Simulation summary

| Compound | System | Functional | Remark | Final kinetic energy of the remaining atoms after 256 fs [eV] | Potential energy change at the end of the simulation (256 fs) [eV] | Total energy absorbed by the damping that represents the bulk at the final time of 256 fs [eV] |
|---|---|---|---|---|---|---|
| β-Si₃N₄(0001) surface with 6.0 NH₂/nm² and 6.0 NH/nm² | one impact of a neutral 25 eV Ar atom, incident along the normal, on a line that passes 1.55 Å from H 0.1 Å above the top and 0.40 Å from H 0.8 Å below the top, slab at 0 K | r²SCAN molecular dynamics | one trajectory, not a mean | 4.69 | 5.06 | 10.93 |